compound & space group & system & method & remark & result \\
\hline
NiAs-type PtBi & P63/mmc, no. 194 & orientation-averaged, single crystal, diffuse surface scattering (p = 0) & PBEsol + a Boltzmann size-effect model & not checked against measurements; its bulk resistivity comes from a calculation that missed its lab check & square-wire resistivity at 295 K (5 nm wide) 30.9 μΩ cm; square-wire resistivity at 295 K (10 nm wide) 20.8 μΩ cm; square-wire resistivity at 295 K (20 nm wide) 15.7 μΩ cm; square-wire resistivity at 295 K (50 nm wide) 12.8 μΩ cm \\
CrB-type VB & Cmcm & (010) top surface, current in that plane and perpendicular to [001], single crystal with fully diffuse surfaces & r²SCAN + a Boltzmann size-effect model & not checked against measurements; its bulk resistivity comes from a calculation that missed its lab check & square-wire resistivity at 295 K (5 nm wide) 55.1 μΩ cm; square-wire resistivity at 295 K (10 nm wide) 34.2 μΩ cm; square-wire resistivity at 295 K (20 nm wide) 23.5 μΩ cm \\
ZrAu3 & Pmmn & (100) top surface, current along [001], single crystal with fully diffuse surfaces, with the a axis shorter than b & r²SCAN + a Boltzmann size-effect model & not checked against measurements; its bulk resistivity comes from a calculation that missed its lab check & square-wire resistivity at 295 K (5 nm wide) 78.3 μΩ cm; square-wire resistivity at 295 K (10 nm wide) 60.1 μΩ cm; square-wire resistivity at 295 K (20 nm wide) 50.9 μΩ cm \\
gamma′-Cu3Al & - & upper face (110), I parallel to the (110) plane and ⊥ [001], single grain, diffuse surfaces (p = 0), lattice parameters with a less than b & r²SCAN + a Boltzmann size-effect model & not checked against measurements; its bulk resistivity comes from a calculation that missed its lab check & square-wire resistivity at 295 K (5 nm wide) 18.9 μΩ cm; square-wire resistivity at 295 K (10 nm wide) 11.8 μΩ cm; square-wire resistivity at 295 K (20 nm wide) 8.10 μΩ cm \\